Calculated properties

r2SCAN+rVV10 predicts that trigonal Cs₅La₆CuSe₁₂ in P321 has a magnetization M of 0.00 μB/atom.
DFT-r2SCAN gives monoclinic RuRh in C2/m a volume of 13.6 Å^3/atom.
r2SCAN+rVV10 gives TiMoN4H2 in Pm a volume of 9.9 Å^3/atom.
DFT-r2SCAN predicts that Be31GeTe32 in P-43m has a magnetization M of 0.00 μB/atom.
DFT-r2SCAN gives a (21̄1̄3)-oriented surface of rhombohedral Hf₆N in R3̄ an E_surf of 2.00 J m-2.
DFT-HSE06 predicts that orthorhombic Cs₂AgVTe₄ in Fddd has a calculated Eg^dir of 1.72 eV.
r2SCAN+rVV10 gives TlGeCl3 in R3m a volume of 29.8 Å^3/atom.
r2SCAN+U gives monoclinic CuVO₃ in C2/c a mass density of 4.51 g/cm3 and an energy above the convex hull of competing phases of 53 meV atom⁻¹.
r2SCAN+rVV10 gives rhombohedral Lu₅Tl₄B₈ in R3̄m a formation energy per atom of -0.57 eV atom⁻¹.
r2SCAN+rVV10 gives a (0 1 1)-oriented surface of orthorhombic In₂SiSe₄ in I222 an E_surf of 0.21 J m-2.
r2SCAN+U ΔSCF, scaled to measurement gives BaSrLaAlO5 in Ima2 an est. first 4f-to-5d transition energy of Ce(III) in absorption of 2.88 eV.
DFT-r2SCAN gives rhombohedral Zr₅C₄N in R3̄m a volume of 12.9 Å^3/atom.
r2SCAN+rVV10 predicts that tetragonal NaLiCd₂Al₂F₁₂ in I4₁/acd has a formation energy per atom of -3.24 eV atom⁻¹.
r2SCAN+U predicts that rhombohedral Zn₁₁Fe₆Ti₆O₃₂ in R3̄m has a maximum local magnetic moment of 3.97 Bohr magnetons, a spontaneous magnetization of 0.00 T and an energy of the lowest non-ferromagnetic order relative to the ferromagnetic state of -12 meV per magnetic atom.
DFT-r2SCAN predicts that tetragonal Th₃SnO₇ in P4/nmm has a high-frequency dielectric constant ε∞ (r2SCAN) of 4.97.
r2SCAN+U predicts that alpha-SrCr₂O₄ has a mass density of 4.83 g/cm3 and an energy above the convex hull of competing phases of -82 meV atom⁻¹.
HSE06 (on a learned potential's structures, which DFT didn't relax again where its forces were small, with any size correction from that potential's own relaxations, and in HSE06's lattice) predicts that monoclinic LiLa₂RuO₆ in P2₁/c (ion: Cu, by: interstitial, directions: 1) has a HSE06-calculated migration energy Em of Cu_i along the easiest route of 1.18 eV.
DFT-r2SCAN gives a (1 0 4)-oriented surface of tetragonal SrRhGe₃ in P4/nmm an E_surf of 0.58 J m-2.
DFT-r2SCAN predicts that a (0 0 1)-oriented surface of orthorhombic Ca₃Mo₂O₉ in Pnma has a VBM depth below vacuum of 6.99 eV.
DD-RSH-CAM with spin-orbit coupling gives orthorhombic K₂HfGeO₅ in Cmcm a calculated minimum direct energy gap less the fundamental gap with the dielectric-dependent range-separated hybrid DD-RSH-CAM of 0.11 eV.
DFT-r2SCAN gives HfZrC2 in Fd-3m a magnetization M of 0.00 μB/atom.
DFT-r2SCAN gives the (0001) surface of V4Mn2CoSi in R-3m an E_vac − EF of 4.51 eV.
DFT-r2SCAN predicts that Sc9Co3Sn4 in Pm-3m has a shear modulus G of 37 GPa and a Young modulus of 98 GPa.
DFT-r2SCAN predicts that cubic NiGa₂ in Fm3̄m has a mass density of 7.39 g/cm3, an energy above the convex hull of competing phases of 47 meV atom⁻¹, an atomization energy per atom of 3.76 eV atom⁻¹ and a total DOS at the Fermi energy of 0.39 per eV per atom.